Q: What does DFT-HSE06 give for tetragonal Ca2 Hg1 N1 P1 (P4/mmm, No. 123)?
A: The elastic constant C33 is 157.6 GPa, the elastic constant C44 is 41.73 GPa, the Poisson's ratio (Hill average) is 0.238, the longitudinal speed of sound in a polycrystal is 4.995 km/s, the transverse speed of sound in a polycrystal is 2.929 km/s and the elastic Debye temperature is 357.2 K.

Task: estimate the SG4 result for Ni3InSn2 (P6/mmm).
Answer: elastic constant C33 251.4 GPa, elastic constant C44 57.27 GPa, Poisson's ratio (Hill average) 0.299, longitudinal speed of sound in a polycrystal 4.884 km/s, transverse speed of sound in a polycrystal 2.614 km/s and elastic Debye temperature 339.5 K

Task: estimate the DFT-HSE06 result for tetragonal Ru3 Ti2 Y1 (P4/mmm, No. 123).
Answer: elastic constant C33 357.0 GPa, elastic constant C44 73.21 GPa, Poisson's ratio (Hill average) 0.287, longitudinal speed of sound in a polycrystal 6.095 km/s, transverse speed of sound in a polycrystal 3.332 km/s and elastic Debye temperature 440.6 K

Task: estimate the DFT-HSE06 result for tetragonal Ag1 Ir1 Ti4 (P4/mmm, No. 123).
Answer: elastic constant C33 178.6 GPa, elastic constant C44 100.5 GPa, Poisson's ratio (Hill average) 0.263, longitudinal speed of sound in a polycrystal 5.593 km/s, transverse speed of sound in a polycrystal 3.170 km/s and elastic Debye temperature 414.1 K

Q: What does DFT-PBEsol give for tetragonal Ag2 Be1 S4 Sn1 (I-42m, No. 121)?
A: The elastic constant C33 is 105.0 GPa, the elastic constant C44 is 28.59 GPa, the Poisson's ratio (Hill average) is 0.356, the longitudinal speed of sound in a polycrystal is 4.574 km/s, the transverse speed of sound in a polycrystal is 2.161 km/s and the elastic Debye temperature is 264.6 K.

Q: What does rVV10 give for tetragonal As1 Sn1 Te2 Ti2 (P-4m2, No. 115)?
A: The elastic constant C33 is 138.4 GPa, the elastic constant C44 is 35.31 GPa and the Poisson's ratio (Hill average) is 0.296.

Q: What does DFT-PBEsol give for tetragonal Ba1 Ca2 P1 Sb1 (P4mm, No. 99)?
A: The elastic constant C33 is 28.18 GPa, the elastic constant C44 is 7.50 GPa, the Poisson's ratio (Hill average) is 0.323, the longitudinal speed of sound in a polycrystal is 3.616 km/s, the transverse speed of sound in a polycrystal is 1.851 km/s and the elastic Debye temperature is 185.6 K.

Q: What does DFT-PBEsol give for hexagonal C1 S1 Sc1 Y1 (P-6m2, No. 187)?
A: The elastic constant C33 is 255.8 GPa, the elastic constant C44 is 84.76 GPa, the Poisson's ratio (Hill average) is 0.223, the longitudinal speed of sound in a polycrystal is 7.248 km/s, the transverse speed of sound in a polycrystal is 4.330 km/s and the elastic Debye temperature is 558.0 K.

Task: estimate the DFT-PBEsol result for trigonal C4 Si2 V1 W1 (P3m1, No. 156).
Answer: elastic constant C33 481.1 GPa, elastic constant C44 60.83 GPa, Poisson's ratio (Hill average) 0.307, longitudinal speed of sound in a polycrystal 7.575 km/s, transverse speed of sound in a polycrystal 3.999 km/s and elastic Debye temperature 596.5 K

Q: What does DFT-PBEsol give for NbGaCl6 (R-3)?
A: The elastic constant C33 is 20.71 GPa, the elastic constant C44 is 9.86 GPa, the Poisson's ratio (Hill average) is 0.239, the longitudinal speed of sound in a polycrystal is 2.541 km/s, the transverse speed of sound in a polycrystal is 1.487 km/s and the elastic Debye temperature is 165.4 K.

Task: estimate the DFT-PBEsol result for hexagonal Cu1 Ga2 Pt1 Ti2 (P-6m2, No. 187).
Answer: elastic constant C33 212.5 GPa, elastic constant C44 53.45 GPa, Drude plasma energy (mean over directions) 4.523 eV, Drude plasma energy (in the basal plane) 2.924 eV, Drude plasma energy (along c) 6.654 eV and resistivity times mean free path, ρλ (mean over directions) 9.322 10⁻¹⁶ Ω m²

Q: What does DFT-HSE06 give for TaVCN (P-3m1)?
A: The elastic constant C33 is 709.1 GPa, the elastic constant C44 is 225.6 GPa, the Poisson's ratio (Hill average) is 0.226, the longitudinal speed of sound in a polycrystal is 7.564 km/s, the transverse speed of sound in a polycrystal is 4.503 km/s and the elastic Debye temperature is 689.1 K.

Task: estimate the DFT-PBEsol result for rhombohedral Ba2 Cu1 Pd1 (R3m, No. 160).
Answer: elastic constant C33 22.63 GPa, elastic constant C44 3.14 GPa, Poisson's ratio (Hill average) 0.329, longitudinal speed of sound in a polycrystal 2.344 km/s, transverse speed of sound in a polycrystal 1.184 km/s and elastic Debye temperature 121.0 K

Q: What does DFT-PBEsol give for rhombohedral As3 O6 Tl1 Zn1 (R3, No. 146)?
A: The elastic constant C33 is 46.28 GPa, the elastic constant C44 is 9.46 GPa, the Poisson's ratio (Hill average) is 0.354, the longitudinal speed of sound in a polycrystal is 2.598 km/s, the transverse speed of sound in a polycrystal is 1.235 km/s and the elastic Debye temperature is 159.7 K.

Task: estimate the DFT-PBEsol result for trigonal Ba3 Ga3 Ge2 O14 Sb1 (P321, No. 150).
Answer: elastic constant C33 171.5 GPa, elastic constant C44 50.71 GPa, Poisson's ratio (Hill average) 0.312, longitudinal speed of sound in a polycrystal 5.287 km/s, transverse speed of sound in a polycrystal 2.761 km/s and elastic Debye temperature 377.4 K

Q: What does DFT-PBEsol give for CaLiAs (I4/mmm)?
A: The elastic constant C33 is 95.56 GPa, the elastic constant C44 is 17.73 GPa, the Poisson's ratio (Hill average) is 0.247, the longitudinal speed of sound in a polycrystal is 5.007 km/s, the transverse speed of sound in a polycrystal is 2.903 km/s and the elastic Debye temperature is 346.5 K.

Q: What does DFT-PBEsol give for hexagonal Ag2 Mg1 Zn3 (P6/mmm, No. 191)?
A: The elastic constant C33 is 181.0 GPa, the elastic constant C44 is 36.28 GPa, the Drude plasma energy (mean over directions) is 6.790 eV, the Drude plasma energy (in the basal plane) is 6.423 eV, the Drude plasma energy (along c) is 7.470 eV and the resistivity times mean free path, ρλ (mean over directions) is 11.20 10⁻¹⁶ Ω m².

Q: What does DFT (LDA) give for In2GaAsBi2 (I-4m2)?
A: The elastic constant C33 is 67.11 GPa, the elastic constant C44 is 27.82 GPa, the Poisson's ratio (Hill average) is 0.303, the longitudinal speed of sound in a polycrystal is 3.299 km/s, the transverse speed of sound in a polycrystal is 1.753 km/s and the elastic Debye temperature is 184.7 K.

Q: What does SOGGA11 give for hexagonal chromium diphosphide (P63/mmc, No. 194)?
A: The elastic constant C33 is 438.2 GPa, the elastic constant C44 is 80.99 GPa, the Poisson's ratio (Hill average) is 0.290, the longitudinal speed of sound in a polycrystal is 7.294 km/s, the transverse speed of sound in a polycrystal is 3.969 km/s and the elastic Debye temperature is 537.5 K.

Q: What does DFT-PBEsol give for HfRhP (P-62m)?
A: The elastic constant C33 is 327.8 GPa, the elastic constant C44 is 107.8 GPa, the Poisson's ratio (Hill average) is 0.308, the longitudinal speed of sound in a polycrystal is 5.463 km/s, the transverse speed of sound in a polycrystal is 2.878 km/s and the elastic Debye temperature is 390.5 K.

Q: What does DFT-PBEsol give for NiCo3GeSi3 (R3)?
A: The elastic constant C33 is 364.2 GPa, the elastic constant C44 is 97.19 GPa, the Poisson's ratio (Hill average) is 0.294, the longitudinal speed of sound in a polycrystal is 6.948 km/s, the transverse speed of sound in a polycrystal is 3.756 km/s and the elastic Debye temperature is 560.9 K.

Q: What does DFT-PBEsol give for tetragonal C1 N3 Nb3 Ta1 (P4mm, No. 99)?
A: The elastic constant C33 is 571.6 GPa, the elastic constant C44 is 108.5 GPa, the Poisson's ratio (Hill average) is 0.287, the longitudinal speed of sound in a polycrystal is 7.399 km/s, the transverse speed of sound in a polycrystal is 4.045 km/s and the elastic Debye temperature is 610.7 K.

Q: What does DFT-HSE06 give for VTi2SiC4 (P3m1)?
A: The elastic constant C33 is 338.1 GPa, the elastic constant C44 is 44.02 GPa, the Poisson's ratio (Hill average) is 0.340, the longitudinal speed of sound in a polycrystal is 8.695 km/s, the transverse speed of sound in a polycrystal is 4.287 km/s and the elastic Debye temperature is 629.6 K.

Q: What does DFT-PBEsol give for ScGaAl (P4/nmm)?
A: The elastic constant C33 is 190.3 GPa, the elastic constant C44 is 40.13 GPa, the Drude plasma energy (mean over directions) is 4.111 eV, the Drude plasma energy (along c) is 3.176 eV, the resistivity times mean free path, ρλ (mean over directions) is 12.91 10⁻¹⁶ Ω m² and the resistivity times mean free path, ρλ (in the basal plane) is 11.16 10⁻¹⁶ Ω m².